{"compound": "ZrTi2NiSi4", "space_group": "Pm", "system": "neutral Ni-site vacancy, 32-atom supercell, referenced to the pure elements", "method": "vdW-DF2", "remark": "doubtful: it includes the strain energy of another functional's geometry", "formation energy [eV]": 0.47}